Calculated properties

When Ga vacancy near the interface of coherently strained Al0.5Ga0.5N on GaN(0001) (4.2 Å into the GaN from interface 2, the N face, (000-1), of GaN against Al0.5Ga0.5N, at a site bonded to 4 N) is calculated with HISS (remark: one site in one model; the defect moves or rebonds away from this site; the same calculation in HSE06 missed its lab check), the +4/+3 CTL relative to the GaN VBM is 0.53 eV and the +3/0 CTL relative to the GaN VBM is 0.99 eV.
We ran HSE06 hybrid DFT on an interstitial H atom near the interface of SiO2 with GaN(1-100) (1.3 Å into the GaN from interface 2, bonded to 1 N at charge +1, bonded to 3 Ga at charge -1) (remark: one site in one model; a metastable level; the H stays a proton, with its electrons on the stack's own atoms; its depth differs with its charge; this method missed its lab check) and found that its 0/-1 CTL relative to the GaN VBM is 2.94 eV, its trap level (0/-1) below EC of GaN is 0.27 eV, its (0/-1) charge transition level above the a-SiO2 VBM is 4.21 eV and its conduction band minimum of amorphous SiO2 minus the (0/-1) charge transition level is 3.26 eV.
When an N vacancy with added O near the interface of Si3N4 on the polar faces of GaN (1.5 Å into the amorphous Si3N4 from interface 1, the Ga face, (0001), of GaN against Si3N4) is calculated with HSE06 hybrid DFT (remark: one site in one model; a metastable level; this method missed its lab check), the 0/-1 CTL relative to the GaN VBM is 2.07 eV.
We ran TASK on (V_N + H) near the interface of GaN(0001) with overlying Al2O3 (1.5 Å into the GaN from interface 1, the Ga face, (0001), of GaN against Al2O3) (remark: one site in one model; one charge is only metastable; includes a wider rearrangement of the stack; its depth differs with its charge; the same calculation in HSE06 missed its lab check) and found that its 0/-1 CTL relative to the GaN VBM is 3.22 eV.
When a (V_N + 2H) defect near the interface of Al2SiO5 with the GaN(0001) substrate (1.5 Å into the GaN from interface 1, the Ga face, (0001), of GaN against Al2SiO5) is calculated with TASK (remark: one site in one model; the defect moves or rebonds away from this site; includes a wider rearrangement of the stack; its depth differs with its charge; the same calculation in HSE06 missed its lab check), the +3/+1 CTL relative to the GaN VBM is 1.21 eV.